DFT-PBEsol gives a (001)-stacked superlattice of perovskite-structured BaTiO3 and BaSnO3 (3 and 1 cation planes in turn, stress-free, space group Amm2, pseudocubic axes a ≤ b) (remark: the same calculation in r2SCAN+rVV10 missed its lab check; the cell is polar, so this may be a frozen ferroelectric's response) a soft-mode frequency along a of 159 cm-1, a soft-mode frequency along b of 159 cm-1, a soft-mode frequency along c of 147 cm-1, a soft-mode share of the ionic permittivity along a of 0.15, a soft-mode share of the ionic permittivity along b of 0.15 and a soft-mode share of the ionic permittivity along c of 0.25.
DFT (LDA) predicts that the Ruddlesden-Popper phase Sr5Ti4O13 with 2 Pb substituted for Sr in a cell of 2 formula units (lowest-energy arrangement found, stress-free, space group P-1, axes of the ideal Ruddlesden-Popper cell with a ≤ b) (remark: the same calculation in r2SCAN+rVV10 missed its lab check) has a soft-mode frequency along a of 90 cm-1, a soft-mode frequency along b of 59 cm-1, a soft-mode frequency along c of 68 cm-1, a soft-mode share of the ionic permittivity along a of 0.54, a soft-mode share of the ionic permittivity along b of 0.11 and a soft-mode share of the ionic permittivity along c of 0.21.
r2SCAN+rVV10 predicts that perovskite-type BaZrO3 co-doped on the O sublattice with 1 N and 1 F per 8 formula units (lowest-energy configuration found, zero stress, Pmm2, pseudocubic axes a ≤ b ≤ c) (remark: this method missed its lab check; its symmetry isn't settled) has a soft-mode frequency along a of 116 cm-1, a soft-mode frequency along b of 118 cm-1, a soft-mode frequency along c of 106 cm-1, a soft-mode share of the ionic permittivity along a of 0.45, a soft-mode share of the ionic permittivity along b of 0.42 and a soft-mode share of the ionic permittivity along c of 0.48.
DFT-PBEsol gives Sc/P co-substituted anatase TiO2 with 1 Sc and 1 P on the Ti sublattice per 16 f.u. (relaxed to zero stress, lowest-energy configuration sampled, SG P1, axes as in ideal anatase, a ≤ b) (remark: the same calculation in r2SCAN+rVV10 missed its lab check; the cell is polar, so this may be a frozen ferroelectric's response) a soft-mode frequency along a of 58 cm-1, a soft-mode frequency along b of 43 cm-1, a soft-mode frequency along c of 300 cm-1, a soft-mode share of the ionic permittivity along a of 0.40, a soft-mode share of the ionic permittivity along b of 0.22 and a soft-mode share of the ionic permittivity along c of 0.12.
DFT (LDA) predicts that a (111)-stacked superlattice of MgO and ZnO, both in the sodium chloride structure (space group P-3m1, 2 then 1 cation planes repeated, stress-free, pseudocubic axes c ≥ b ≥ a) (remark: the same calculation in r2SCAN+rVV10 missed its lab check) has a soft-mode frequency along a of 145 cm-1, a soft-mode frequency along b of 145 cm-1, a soft-mode frequency along c of 145 cm-1, a soft-mode share of the ionic permittivity along a of 0.19, a soft-mode share of the ionic permittivity along b of 0.19 and a soft-mode share of the ionic permittivity along c of 0.19.
r2SCAN+rVV10 predicts that Ruddlesden-Popper-type Ca5Ti4O13 (Cmc21, zero stress, ideal RP cell axes, a ≤ b) (remark: this method missed its lab check; the cell is polar, so this may be a frozen ferroelectric's response) has a soft-mode frequency along a of 66 cm-1, a soft-mode frequency along b of 66 cm-1, a soft-mode frequency along c of 211 cm-1, a soft-mode share of the ionic permittivity along a of 0.37, a soft-mode share of the ionic permittivity along b of 0.37 and a soft-mode share of the ionic permittivity along c of 0.22.
r2SCAN+rVV10 gives rocksalt CaO with 1 Ca replaced by Be in a supercell of 16 formula units (R3m phase, no external stress, a ≤ b ≤ c in pseudocubic notation) (remark: this method missed its lab check) a soft-mode frequency along a of 274 cm-1, a soft-mode frequency along b of 274 cm-1, a soft-mode frequency along c of 274 cm-1, a soft-mode share of the ionic permittivity along a of 0.17, a soft-mode share of the ionic permittivity along b of 0.17 and a soft-mode share of the ionic permittivity along c of 0.17.
r2SCAN+rVV10 predicts that the anatase polymorph of TiO2 doped substitutionally with 1 In (for Ti) and interstitially with 1 Li per 16 formula units (lowest-energy configuration found, zero stress, space group Pm, axes of the ideal anatase cell with a ≤ b) (remark: this method missed its lab check; functionals give different space groups; the cell is polar, so this may be a frozen ferroelectric's response) has a soft-mode frequency along a of 58 cm-1, a soft-mode frequency along b of 25 cm-1, a soft-mode frequency along c of 315 cm-1, a soft-mode share of the ionic permittivity along a of 0.14, a soft-mode share of the ionic permittivity along b of 0.82 and a soft-mode share of the ionic permittivity along c of 0.23.
DFT (LDA) predicts that Ruddlesden-Popper Sr4Zr3O10 ((001) film at 0% biaxial strain, space group P21/c, the ideal Ruddlesden-Popper cell's axes a ≤ b) (remark: the same calculation in r2SCAN+rVV10 missed its lab check; the Ruddlesden-Popper cell can't hold tilts that may lower it; r2SCAN+rVV10 missed a lab check of how strain shifts anatase's soft mode) has a soft-mode frequency along a of 143 cm-1, a soft-mode frequency along b of 143 cm-1, a soft-mode frequency along c of 156 cm-1, a soft-mode share of the ionic permittivity along a of 0.19, a soft-mode share of the ionic permittivity along b of 0.19 and a soft-mode share of the ionic permittivity along c of 0.20.
DFT-PBEsol predicts that perovskite BaTiO3 with 2 Pb for Ba in 8 formula units (one quasi-random cell, stress-free, space group Cm, pseudocubic axes a ≤ b ≤ c) (remark: the same calculation in r2SCAN+rVV10 missed its lab check; the cell is polar, so this may be a frozen ferroelectric's response) has a soft-mode frequency along a of 53 cm-1, a soft-mode frequency along b of 53 cm-1, a soft-mode frequency along c of 53 cm-1, a soft-mode share of the ionic permittivity along a of 0.10, a soft-mode share of the ionic permittivity along b of 0.10 and a soft-mode share of the ionic permittivity along c of 0.33.